Mg2AlNbO6 (Pna21) / G0W0 with the Bethe-Salpeter equation (from r²SCAN) / theoretical optical band gap (G0W0-BSE) 4.84 eV / lowest G₀W₀-BSE excitation energy at Q = 0 4.84 eV / theoretical exciton binding energy included in the optical gap 1.64 eV
HgTeS3 (P-1) / DFT-r2SCAN / formation enthalpy -0.03 eV atom⁻¹
Mn2Fe2Co (R3m) / DFT-r2SCAN / formation enthalpy 0.03 eV atom⁻¹
Li3MnAl3O7 (R3m) / DFT-HSE06 / theoretical electronic band gap 3.25 eV
La3ScAs4 (R-3m) / r²SCAN+rVV10 / magnetic moment 0.00 μB/atom
GdSc4Fe5 (P4/m) / DFT-r2SCAN / incompressibility 73 GPa
Ti2AuZnSb3 (P42/mmc) / r²SCAN+rVV10 (remark: the magnetic order is undecided) / max. atomic moment 0.19 μB / Js 0.01 T / absolute DOS spin polarization at EF 1 % / lowest energy among non-FM spin configurations, referenced to FM -1 meV per magnetic atom
(001) GeTcO4 surface (Pmn21) / DFT-r2SCAN (remark: perhaps lowered by a distortion) / surface energy γ 1.57 J/m²
manganosite (manganous oxide) / r²SCAN+U / max. atomic moment 4.25 μB / Js 0.00 T / lowest energy among non-FM spin configurations, referenced to FM -71 meV per magnetic atom [measured: ordered moment 5 μB (for Mn, neutron diffraction)]
CuCd3Os4O13F (Cm) / r²SCAN+U / incompressibility 172 GPa
(01-11) Co2Pt surface (P-3m1) / DFT-r2SCAN / surface energy γ 1.75 J/m²
AuInMoS4 (P2) / r²SCAN+rVV10 / D_calc 5.76 g/cm^3 / formation energy ΔEcp relative to the most competing phases 72 meV/atom / atomization energy per atom 4.18 eV atom⁻¹